MACE-MPA-0 (machine-learned potential) gives Nb₄InGaC₂ in P-6m2, No. 187 an elastic constant C44 of 86.40 GPa, a Poisson's ratio (Hill average) of 0.287, a longitudinal speed of sound in a polycrystal of 5.881 km/s, a transverse speed of sound in a polycrystal of 3.213 km/s and an elastic Debye temperature of 427.7 K.

PET-OMat-S (machine-learned potential) gives Hf3TiC4 in I4/mmm an elastic constant C44 of 148.4 GPa, a Poisson's ratio (Hill average) of 0.217, a longitudinal speed of sound in a polycrystal of 6.406 km/s, a transverse speed of sound in a polycrystal of 3.851 km/s and an elastic Debye temperature of 553.9 K.

DFT-PBEsol predicts that RaTe₃ in P-42₁m, No. 113 has an elastic constant C44 of 30.54 GPa, a Poisson's ratio (Hill average) of 0.234, a longitudinal speed of sound in a polycrystal of 2.861 km/s, a transverse speed of sound in a polycrystal of 1.685 km/s and an elastic Debye temperature of 170.7 K.

SevenNet-l3i5 (machine-learned potential) predicts that Rb₂BaSrSb₂ in P-4m2, No. 115 has an elastic constant C44 of 3.67 GPa, a Poisson's ratio (Hill average) of 0.357, a longitudinal speed of sound in a polycrystal of 2.528 km/s, a transverse speed of sound in a polycrystal of 1.193 km/s and an elastic Debye temperature of 109.3 K.

DFT (LDA) predicts that TiRuAl2 in F-43m has an elastic constant C44 of 122.7 GPa and a Poisson's ratio (Hill average) of 0.356.

PET-OMat-S+D3(BJ) (machine-learned potential) predicts that Mg2Cd3S3Te2 in R3m has an elastic constant C44 of 10.67 GPa, a Poisson's ratio (Hill average) of 0.370, a longitudinal speed of sound in a polycrystal of 3.876 km/s, a transverse speed of sound in a polycrystal of 1.760 km/s and an elastic Debye temperature of 195.1 K.

PET-OMat-S (machine-learned potential) gives NiCo₂Ge₂ in P3m1, No. 156 an elastic constant C44 of 49.16 GPa, a Poisson's ratio (Hill average) of 0.339, a longitudinal speed of sound in a polycrystal of 5.473 km/s, a transverse speed of sound in a polycrystal of 2.701 km/s and an elastic Debye temperature of 384.0 K.

DFT-PBEsol predicts that Ta₂CrCu in Fm-3m, No. 225 has an elastic constant C44 of 64.91 GPa, a Poisson's ratio (Hill average) of 0.391, a longitudinal speed of sound in a polycrystal of 4.618 km/s, a transverse speed of sound in a polycrystal of 1.953 km/s and an elastic Debye temperature of 269.1 K.

DFT-PBEsol gives NaIn₃Sb₂Te₂ in P-4m2, No. 115 an elastic constant C44 of 3.43 GPa, a Poisson's ratio (Hill average) of 0.387, a longitudinal speed of sound in a polycrystal of 2.856 km/s, a transverse speed of sound in a polycrystal of 1.225 km/s and an elastic Debye temperature of 124.4 K.

DFT-PBEsol predicts that Sr₄Te₃ in R-3m, No. 166 has an elastic constant C44 of 15.23 GPa, a Poisson's ratio (Hill average) of 0.275, a longitudinal speed of sound in a polycrystal of 3.254 km/s, a transverse speed of sound in a polycrystal of 1.812 km/s and an elastic Debye temperature of 176.4 K.

PET-OMat-S (machine-learned potential) gives Ti3Co2Ir3 in P-62m an elastic constant C44 of 16.34 GPa, a Poisson's ratio (Hill average) of 0.418, a longitudinal speed of sound in a polycrystal of 4.548 km/s, a transverse speed of sound in a polycrystal of 1.706 km/s and an elastic Debye temperature of 238.9 K.

DFT-HSE06 predicts that Mg₂ScAg in F-43m, No. 216 has an elastic constant C44 of 54.30 GPa, a Poisson's ratio (Hill average) of 0.269, a longitudinal speed of sound in a polycrystal of 4.900 km/s, a transverse speed of sound in a polycrystal of 2.753 km/s and an elastic Debye temperature of 334.1 K.